thermal NiSi2 ALD on Si-terminated NiSi2(111) with Ni(iPr2DAD)2 as the nickel source and Si3H8 as the subsequent co-reactant (doses: 10 Pa for 2 s then 100 Pa for 10 s, with 5 s purges, iPr-dad: 1,4-diisopropyl-1,4-diazabutadiene) was studied in a mean-field microkinetic model on r2SCAN+rVV10//rev-vdW-DF2 (worse than guessing on published processes) (remark: this model missed its lab check; growth from the precursor alone may be false; the model has no sink for the precursor's carbon, so any that stays limits growth; no growth of NiSi2; that may be false, as this functional puts deposition too far uphill), where its net areal density of Ni atoms added per cycle at 100 °C equals 0.00 atoms/nm² and its net areal density of Si atoms added per cycle at 100 °C equals 0.00 atoms/nm².
Within rev-vdW-DF2 on r2SCAN+rVV10 geometries, one H2 molecule on free-standing monolayer 1H-MoSe2 with one Se vacancy in the upper face (dissociated and chemisorbed) (remark: one such state, which may not be the lowest) is found to have a total magnetic moment of 2 μ_B.